An O atom (bonded to 3 Ga; 2.88 Å from the defect) at an O vacancy holding two H (charge 0; as two H on metals; the missing O was bonded to 2 Ga and 1 Zn; nearest metals Ga at 1.7 Å, Zn at 1.8 Å, Ga at 2.1 Å, Ga at 3.0 Å and Ga at 3.3 Å) in amorphous Ga-Zn oxide (Ga:Zn = 2:1) was studied in LAK on r2SCAN geometries (remark: such values missed their lab check; a learned potential made the glass), where its ¹⁷O C_Q equals 3.96 MHz.

An O atom (of a hydroxyl; neighbours Ga at 1.97 Å (which has 4 O), Ga at 2.04 Å (4 O), Zn at 2.09 Å (4 O); H at 1.002 Å; 1.0 Å from the defect) at interstitial H (charge -1; as a hydroxyl; nearest metals Ga at 2.3 Å, Zn at 2.6 Å, Ga at 2.6 Å, In at 2.8 Å and Zn at 2.9 Å) in a-In–Ga–Zn–O with cation ratio In:Ga:Zn = 1:4:1 was studied in r²SCAN (remark: such values missed their lab check; a learned potential made the glass; metals trap two of the electrons, and in HSE06 such forms are almost never as stable as charge +1; includes a lasting rearrangement of the glass), where its ¹⁷O C_Q equals -4.37 MHz and its EFG tensor asymmetry equals 0.79.